AuGaTe<sub>2</sub> in I-42d, No. 122, [110] axis strained by +3.6%, remaining dimensions unchanged by PBEsol (remark: without LO-TO splitting) => highest optical phonon frequency at Γ 187 cm^-1